DFT results

| Formula | Space group | Case | Functional | Average volume per atom [Å3/atom] |
|---|---|---|---|---|
| InGaAlSbP4 | Pm, #6 | - | HSE06 | 23.2 |
| ordered Sn0.1Ge0.3Si0.6 | I-4m2, #119 | uniaxial [110] strain of -3% | r²SCAN | 21.9 |
| Mo3Rh5 | Amm2, #38 | - | HISS+SOC | 13.9 |
| Ru4GeSi3 | R3 | at 2 GPa | PBEsol | 13.1 |
| TiNbCN | Pmma, #51 | - | OFR2 | 10.3 |
| Cr3Bi2 | R-3m, #166 | - | HSE06 | 18.1 |
| AgAl7 | Pmmm, #47 | - | EAM (force field) | 16.6 |
| Sr4CdO5 | I4/mmm | - | PBEsol | 16.0 |
| ordered Ti2Mg0.75Cd0.25 | C2/m, #12 | - | HSE06 | 18.6 |
| In3GaSb2As2 | P3m1, #156 | - | PET-MAD-S 1.6 (machine-learned potential) | 30.2 |
| B3N2P | P3m1, #156 | - | BEEF-vdW | 7.8 |
| A15 V3Ga | Pm-3n, #223 | +3% (001) biaxial strain | LDA | 13.1 |
| Na3Ag2AuF6 | C2/m, #12 | -0.8% (001) biaxial strain | rev-vdW-DF2 | 15.4 |
| TaNbS2Se2 | P3m1 | - | r2SCAN+rVV10 | 21.1 |
| Hg2AgInSe4 | I-42m, #121 | - | r²SCAN | 28.8 |
| CsBiS2 | R3m, #160 | - | PBEsol | 29.7 |
| VSi | P213, #198 | - | PBEsol | 12.9 |
| HfCu3S4 | P-43m, #215 | - | HSE06 | 22.5 |
| Ca2SbBr | R-3m, #166 | - | r²SCAN | 32.2 |
| BaAlCu2 | R3m, #160 | - | r²SCAN | 23.3 |
| SnZn3Te4 | P-43m, #215 | - | rev-vdW-DF2 | 33.8 |
| Ir3Se8 | R-3, #148 | - | PBEsol | 19.2 |
| SrCaLa2Cu | P4/mmm | - | r²SCAN | 39.0 |
| Ru2Si | Fm-3m, #225 | at p = 12 GPa | MS1 | 13.8 |